Simulation summary

- V₂Si in I4/mcm: PBEsol+DMFT largest lasting moment of a d shell in the paramagnet 0.286 μB, largest instantaneous moment of a d shell 1.908 μB, mass enhancement of the quasiparticles 1.329
- D022 Pt₃V, biaxially strained by +3% in the (100) plane: PBEsol+DMFT largest lasting moment of a d shell in the paramagnet 0.685 μB, largest instantaneous moment of a d shell 1.994 μB, mass enhancement of the quasiparticles 1.428
- ErMnCo4 in F-43m: PBEsol+DMFT largest lasting moment of a d shell in the paramagnet 3.756 μB, largest instantaneous moment of a d shell 3.871 μB
- 2H-NbSe₂: PBEsol+DMFT largest lasting moment of a d shell in the paramagnet 0.282 μB, largest instantaneous moment of a d shell 1.713 μB, mass enhancement of the quasiparticles 1.207
- SnV₂ in I4/mmm, at 3 gigapascals: PBEsol+DMFT largest lasting moment of a d shell in the paramagnet 0.196 μB, largest instantaneous moment of a d shell 1.919 μB, mass enhancement of the quasiparticles 1.334
- TaFeO₄ in F222: PBEsol+DMFT largest lasting moment of a d shell in the paramagnet 4.705 μB, largest instantaneous moment of a d shell 4.731 μB
- Cu3Au-type Pt₃Ti, uniaxial strain ε = -1% along [111]: PBEsol+DMFT largest lasting moment of a d shell in the paramagnet 0.102 μB, largest instantaneous moment of a d shell 1.554 μB, mass enhancement of the quasiparticles 1.075
- Cu4Ni2Sn3Sb3 in R32: PBEsol+DMFT largest lasting moment of a d shell in the paramagnet 0.048 μB, largest instantaneous moment of a d shell 0.944 μB, mass enhancement of the quasiparticles 1.074
- AlNb₂N in P6₃/mmc: PBEsol+DMFT largest lasting moment of a d shell in the paramagnet 0.039 μB, largest instantaneous moment of a d shell 1.691 μB, mass enhancement of the quasiparticles 1.099
- orthorhombic PdSi, biaxially strained by -3% in the (001) plane: PBEsol+DMFT largest lasting moment of a d shell in the paramagnet 0.000 μB, largest instantaneous moment of a d shell 0.775 μB, mass enhancement of the quasiparticles 1.014
- NbNaLi₂Se₄ in I4̄2m: PBEsol+DMFT largest lasting moment of a d shell in the paramagnet 0.000 μB, largest instantaneous moment of a d shell 1.663 μB
- Rh₄ScMg in F4̄3m, constrained to the MgLaRh₄ lattice: PBEsol+DMFT largest lasting moment of a d shell in the paramagnet 0.114 μB, largest instantaneous moment of a d shell 1.232 μB, mass enhancement of the quasiparticles 1.208